DFT results

At the HSE level, Ti2GeSi2 (Immm, No. 71) (fixed Ti2PtSi2 cell) shows a density of electronic states g(E) within roughly 0.2 eV on either side of the Fermi level of 0.542 states/eV per atom.